Task: estimate the DFT-PBE result for WSeTe (P-3m1) (P-3m1 order with 10% unlike pairs) (remark: doubtful: it includes the strain energy of another functional's geometry).
Answer: total energy with respect to the P63mc-ordered phase 3.985 meV atom⁻¹

Q: What does DFT-PBE give for ZrSiC<sub>2</sub> (No. 156) (P3m1 order with 12% unlike pairs)?
A: The total energy with respect to the P63mc-ordered phase is -94.08 meV atom⁻¹.